Relaxed structures from a DFT study of the reaction Mo(C6H6)(CO)3* → Mo(C6H6)(CO)2* + CO* on Mo(110) precovered with 9.1 NH per nm²

They can include metastable forms and reference structures, such as a clean host or a free molecule. Learned potentials proposed many of the starting structures, and made any amorphous part.

A slab (H16Mo100N16), relaxed in rev-vdW-DF2 with the first 50 atoms held:
132
Lattice="13.6343 0 0 -4.5448 12.8545 0 0 0 25" pbc="T T F"
Mo 0 0 6
Mo 2.727 0 6
Mo 5.454 0 6
Mo 8.181 0 6
Mo 10.907 0 6
Mo -0.909 2.571 6
Mo 1.818 2.571 6
Mo 4.545 2.571 6
Mo 7.272 2.571 6
Mo 9.998 2.571 6
Mo -1.818 5.142 6
Mo 0.909 5.142 6
Mo 3.636 5.142 6
Mo 6.363 5.142 6
Mo 9.089 5.142 6
Mo -2.727 7.713 6
Mo 0 7.713 6
Mo 2.727 7.713 6
Mo 5.454 7.713 6
Mo 8.181 7.713 6
Mo -3.636 10.284 6
Mo -0.909 10.284 6
Mo 1.818 10.284 6
Mo 4.545 10.284 6
Mo 7.272 10.284 6
Mo 0.909 1.286 8.226
Mo 3.636 1.286 8.226
Mo 6.363 1.286 8.226
Mo 9.089 1.286 8.226
Mo 11.816 1.286 8.226
Mo 0 3.856 8.226
Mo 2.727 3.856 8.226
Mo 5.454 3.856 8.226
Mo 8.181 3.856 8.226
Mo 10.907 3.856 8.226
Mo -0.909 6.427 8.226
Mo 1.818 6.427 8.226
Mo 4.545 6.427 8.226
Mo 7.272 6.427 8.226
Mo 9.999 6.427 8.226
Mo -1.818 8.998 8.226
Mo 0.909 8.998 8.226
Mo 3.636 8.998 8.226
Mo 6.363 8.998 8.226
Mo 9.089 8.998 8.226
Mo -2.727 11.569 8.226
Mo 0 11.569 8.226
Mo 2.727 11.569 8.226
Mo 5.454 11.569 8.226
Mo 8.181 11.569 8.226
Mo 0.971 5.164 10.427
Mo -2.709 7.722 10.441
Mo 2.782 7.724 10.413
Mo 5.461 7.732 10.447
Mo 8.184 7.706 10.443
Mo 4.508 10.304 10.406
Mo 7.231 10.266 10.442
Mo 1.802 2.59 10.466
Mo 4.538 2.596 10.47
Mo 7.262 2.582 10.456
Mo 9.982 2.58 10.462
Mo 12.707 2.576 10.458
Mo 6.443 5.149 10.452
Mo -1.743 5.175 10.462
Mo 3.708 5.168 10.451
Mo 9.164 5.16 10.466
Mo 0.052 7.72 10.456
Mo -0.941 10.264 10.479
Mo 1.783 10.28 10.455
Mo 9.962 10.251 10.467
Mo -1.904 12.836 10.454
Mo 0.812 12.84 10.455
Mo 3.543 12.837 10.468
Mo 6.275 12.843 10.473
Mo 9.003 12.836 10.46
Mo 4.615 6.413 12.626
Mo 7.26 6.497 12.633
Mo 1.016 8.985 12.589
Mo 3.684 9.044 12.622
Mo 6.398 9.046 12.56
Mo 3.2 1.214 12.697
Mo 5.931 1.229 12.689
Mo 0.469 1.282 12.694
Mo 8.663 1.293 12.695
Mo 11.378 1.302 12.703
Mo 0.386 3.921 12.699
Mo 3.106 3.853 12.674
Mo 5.771 3.885 12.689
Mo 8.488 3.946 12.707
Mo 11.266 3.931 12.694
Mo -0.848 6.415 12.72
Mo 1.898 6.398 12.689
Mo 10.014 6.452 12.708
Mo -1.743 9.01 12.678
Mo 9.097 9.069 12.651
Mo 2.684 11.58 12.728
Mo 5.379 11.59 12.742
Mo 8.06 11.639 12.727
Mo -0.079 11.548 12.776
Mo -2.859 11.596 12.759
N 4.516 2.531 13.736
N 1.791 2.583 13.743
N 7.218 2.582 13.745
N 9.951 2.633 13.756
N 12.688 2.626 13.758
N 3.251 7.452 13.902
N -3.13 9.844 13.947
N -0.266 9.789 13.941
N 0.556 5.566 14.027
N 8.556 5.627 13.972
N 11.364 5.583 13.996
N -4.2 12.524 14.007
N -1.442 12.475 14.016
N 1.326 12.459 14.003
N 4.032 12.515 13.995
N 6.729 12.527 14.003
H 4.54 2.524 14.767
H 1.812 2.584 14.774
H 7.22 2.572 14.777
H 9.964 2.624 14.787
H 12.681 2.624 14.789
H 3.244 7.522 14.925
H 11.386 5.57 15.023
H 8.59 5.678 14.996
H -0.273 9.781 14.967
H -3.161 9.884 14.972
H -4.269 12.513 15.032
H -1.486 12.489 15.042
H 1.317 12.496 15.03
H 3.979 12.519 15.02
H 6.691 12.536 15.029
H 0.546 5.567 15.054
